Computed values

With r2SCAN on HSE06 geometries, we obtain for the Ni$_{Hf}$ defect in monoclinic HfO$_2$ [P2$_1$/c] (charge 0, spin 1, about C1 symmetry, nucleus: O with 1 Ni at 2.08 Å and 3 Hf at 2.09 to 2.20 Å, 2.08 Å from the atom with the most spin) (remark: the ground state is unsure) an electric quadrupole interaction constant eQV_zz/h of O-17 of -2.02 MHz and a Voronoi atomic spin population ρ of 0.084 electrons.
With DD-PBE0 on HSE06 geometries, we obtain for the V$_{O}$ defect in rutile TiO$_2$ (charge +1, spin 1/2, about Cs symmetry, nucleus: O with 3 Ti at 1.87 to 2.00 Å, 2.0 Å from the atom with the most spin) (remark: the defect's images may have set the spin's place; its structure isn't quite that of the measured centre; the sign means little, as η is near 1) an electric quadrupole interaction constant eQV_zz/h of O-17 of -1.21 MHz.
With r2SCAN on HSE06 geometries, we obtain for the V$_{O}$ defect in theta-Al$_2$O$_3$ (charge +1, spin 1/2, on the O site with 3 Al at a mean 1.83 Å, about Cs symmetry, nucleus: O with 4 Al at 1.84 to 1.99 Å, 4.19 Å from the atom with the most spin) (remark: this charge is never the stable one) an electric quadrupole interaction constant eQV_zz/h of O-17 of -1.83 MHz and a Voronoi atomic spin population ρ of 0.027 electrons.
Calculations on Mg on Ti's site in tetragonal SrTiO3 [I4/mcm] (charge -1, spin 1/2, about C1 symmetry, nucleus: O with 2 Ti at 1.90 to 2.06 Å and 4 Sr at 2.75 to 2.79 Å, 5.18 Å from the atom with the most spin) with DD-PBE0 on HSE06 geometries (remark: this charge is never the stable one; some of the distortion may be the host's own; the sign means little, as η is near 1) yield an electric quadrupole interaction constant eQV_zz/h of O-17 of -1.20 MHz.
With r2SCAN on HSE06 geometries, we obtain for a vacancy of O next to a vacancy of O in alpha-quartz GeO2 [P3121] (charge +1, spin 1/2, about C1 symmetry, nucleus: O with 2 Ge at 1.73 to 1.76 Å, 3.88 Å from the atom with the most spin) (remark: this charge is never the stable one) an electric quadrupole interaction constant eQV_zz/h of O-17 of -7.24 MHz and a Voronoi atomic spin population ρ of 0.046 electrons.
Calculations on Ga on In's site next to a vacancy of In in bixbyite In2O3 [Ia-3] (charge 0, spin 1/2, on the In site with 6 O at a mean 2.19 Å and the In site with 6 O at a mean 2.19 Å, about C1 symmetry, nucleus: O with 1 O at 1.31 Å and 2 In at 2.44 to 2.47 Å, 1.31 Å from the atom with the most spin) with r2SCAN on HSE06 geometries (remark: the sign means little, as η is near 1) yield an electric quadrupole interaction constant eQV_zz/h of O-17 of -14.0 MHz.
With r2SCAN on HSE06 geometries, we obtain for Al on Ga's site next to interstitial F in InGaZnO4 [P2/m] (Ga and Zn ordered in rows, charge +2, spin 3/2, about C1 symmetry, nucleus: O with 1 Ga at 1.84 Å and 1 Al at 1.96 Å, 3.74 Å from the atom with the most spin) an electric quadrupole interaction constant eQV_zz/h of O-17 of -8.23 MHz and a Voronoi atomic spin population ρ of 0.562 electrons.
With r2SCAN on HSE06 geometries, we obtain for the N$_{O}$-Ga$_{Si}$ associate in alpha-quartz SiO$_2$ [P3$_2$21] (charge -1, spin 1/2, about C1 symmetry, nucleus: O with 2 Si at 1.60 to 1.63 Å, 2.81 Å from the atom with the most spin) an electric quadrupole interaction constant eQV_zz/h of O-17 of -5.08 MHz and a Voronoi atomic spin population ρ of 0.006 electrons.
With r2SCAN on HSE06 geometries, we obtain for Fe on Ga's site in β-Ga2O3 [C2/m] (charge +1, spin 2, on the Ga site with 6 O at a mean 2.00 Å, about C1 symmetry, nucleus: O with 3 Ga at 1.86 to 2.04 Å and 1 Fe at 2.16 Å, 2.16 Å from the atom with the most spin) (remark: the ground state is unsure) an electric quadrupole interaction constant eQV_zz/h of O-17 of -2.28 MHz and a Voronoi atomic spin population ρ of 0.093 electrons.
Calculations on the V$_{O}$-N$_{O}$ associate in ZnO (charge +2, spin 1/2, about Cs symmetry, nucleus: O with 4 Zn at 1.89 to 2.01 Å, 3.24 Å from the atom with the most spin, mean of 2 alike) with r2SCAN on HSE06 geometries yield an electric quadrupole interaction constant eQV_zz/h of O-17 of -1.02 MHz and a Voronoi atomic spin population ρ of 0.015 electrons.
With r2SCAN on HSE06 geometries, we obtain for the O$_{i}$-H$_{i}$ associate in monoclinic ZrO$_2$ (charge 0, spin 1/2, about C1 symmetry, nucleus: O with 1 H at 0.97 Å and 3 Zr at 2.28 to 2.40 Å, part of the defect, 2.04 Å from the atom with the most spin) (remark: this charge is never the stable one) an electric quadrupole interaction constant eQV_zz/h of O-17 of 4.58 MHz and a Voronoi atomic spin population ρ of 0.245 electrons.
With r2SCAN on HSE06 geometries, we obtain for the H$_{i}$ defect in hafnon (HfSiO$_4$) (charge 0, spin 1/2, about C2 symmetry, nucleus: O with 1 Si at 1.63 Å and 2 Hf at 2.12 to 2.26 Å, 2.49 Å from the atom with the most spin, mean of 2 alike) (remark: this charge is never the stable one; the sign means little, as η is near 1) an electric quadrupole interaction constant eQV_zz/h of O-17 of -2.72 MHz.
Calculations on the V$_{La}$-N$_{O}$ associate in hexagonal La$_2$O$_3$ (charge +1, spin 1/2, on the O site with 4 La at a mean 2.39 Å, about C1 symmetry, nucleus: O with 1 N at 1.37 Å and 3 La at 2.55 to 2.58 Å, 1.37 Å from the atom with the most spin) with r2SCAN on HSE06 geometries yield an electric quadrupole interaction constant eQV_zz/h of O-17 of -11.1 MHz and a Voronoi atomic spin population ρ of 0.138 electrons.